| Crystal | Symmetry | Theory | Remark | Result |
|---|---|---|---|---|
| TaSe₂Br₂ | C2/m, no. 12 | HSE06+D3 | - | computed smallest direct gap 1.35 eV; density 6.90 g cm⁻³; formation energy ΔEcp relative to the most competing phases 35 meV per atom |
| NaMo2O6 | Fm-3m | DFT (r2SCAN) | - | intermediate principal plasma energy normalized to the largest 1; imaginary part of the interband dielectric function averaged over 800–2500 nm 0.3; volume-normalized absorption cross-section of a small spherical particle in water, averaged over λ = 700–1350 nm 35.8 μm² per μm³; volume-normalized absorption cross-section of a small spherical particle in water, averaged over λ = 400–700 nm 3.3 μm² per μm³ |
| NiLaSb₃ | I4mm, no. 107 | DFT (r2SCAN) | - | magnetic moment 0.00 μ_B/atom |
| Tl₂GeF₆ | P-3m1, no. 164 | r²SCAN+rVV10 | - | highest zone-centre vibrational wavenumber excluding the longitudinal-optical (LO) shift 601 cm-1; Raman shift of the strongest line from 120 to 400 cm⁻¹ 302 cm-1; dS/dΩ of the strongest Raman line within 120–400 cm⁻¹ 16.8 10⁻⁹ per cm and steradian; combined scattering efficiency of all Raman peaks from 120 to 400 cm⁻¹ (longitudinal optical phonons omitted) 17.6 10⁻⁹ per cm and steradian; area of the most intense Raman band in the 120–400 cm⁻¹ range as a percentage of the full-spectrum area 15 % |
| Au₂ZnBr₃Cl | Ima2, no. 46 | r²SCAN+rVV10 | - | magnetic moment 0.00 μ_B/atom |
| VBaKO₄ | Pnma, no. 62 | DFT (r2SCAN) | - | high-frequency dielectric constant 3.19; minimum optical vibrational frequency -7 cm-1; highest zone-centre phonon wavenumber with the longitudinal-optical (LO) correction 910 cm-1 |
| PtTc₃Zr₄ | Im-3m, no. 229 | DFT (r2SCAN) | - | magnetic moment 0.00 μ_B/atom |
| PdSe₂ | Pa-3, no. 205 | PBEsol with the coupling to phonons | - | electronic specific heat coefficient γ 8.04 mJ/(mol K²) |
| Be₂OsSi | F-43m, no. 216 | hybrid DFT (HSE06) | - | computed bandgap energy 0.00 eV |
| LaPbKSe₃ | Cmcm, no. 63 | DFT (r2SCAN) | - | formation enthalpy -1.58 eV per atom |
| SnCdTeO₆ | R3, no. 146 | DFT (r2SCAN) | - | average electron effective mass 0.31 m0 |
| Cd₃Au | Pm-3m, no. 221 | DFT (r2SCAN) | - | bulk resistivity at room temperature 7.0 uOhm cm |
| Na₃SeF | Pm-3m, no. 221 | HSE06+D3 | - | magnetic moment 0.00 μ_B/atom |
| HfGeSe | P4/nmm, no. 129 | isotropic Eliashberg theory in PBEsol | - | superconducting transition temperature from isotropic Eliashberg theory 0.0 K |
| Hf₂BBi | P6₃/mmc, no. 194 | isotropic Eliashberg theory in PBEsol | - | superconducting transition temperature from isotropic Eliashberg theory 0.3 K |
| AgPd₂H₂ | I4/mmm, no. 139 | PBEsol with the coupling to phonons | - | electronic specific heat coefficient γ 3.29 mJ/(mol K²) |
| ScOI | P2₁/c, no. 14 | DFT (r2SCAN) | without LO-TO splitting | highest phonon wavenumber at q = 0 (without LO–TO splitting) 549 cm-1 |
| Y₂CI | P6₃/mmc, no. 194 | DFT (PBE) | - | computed bandgap energy 0.00 eV |
| BiCa₂NaH₂ | Cmcm, no. 63 | r²SCAN with independent particles and r²SCAN's gap, where absorption reaches 1 per μm | by direct transitions alone, 0.18 eV above the indirect gap | absorption onset (α = 1 μm⁻¹) 1.93 eV |
| ZnRe | P-6m2, no. 187 | DFT (r2SCAN) | - | magnetic moment 0.00 μ_B/atom |
| ZnKAs | P6₃/mmc, no. 194 | DFT (r2SCAN) | - | density 3.78 g cm⁻³ |
| GeSb₂Se₃S | R3m, no. 160 | r²SCAN+rVV10 | - | formation enthalpy -0.23 eV per atom |
| K₂MgTe₂O₆ | R-3m, no. 166 | r²SCANh | - | computed bandgap energy 5.09 eV |
| TlSbF6 | R-3 | DD-r²SCANH with spin-orbit coupling | - | computed bandgap energy 7.57 eV |